| Formula | Space group | System | Functional | Remark | Formation energy [eV/atom] |
|---|---|---|---|---|---|
| Pt3Se4 | R-3m | - | rev-vdW-DF2 | - | -0.33 |
| ZnAuAg3 | Cm | Cm order with 56% unlike pairs | PET-MAD-S 1.6 (machine-learned potential) | - | -0.05 |
| HfWNbC3 | P3m1 | - | HSE | doubtful: it includes the strain energy of another functional's geometry | -0.55 |
| PtSi2 | C2/m | - | MS-B86bl | doubtful: it includes the strain energy of another functional's geometry | -0.35 |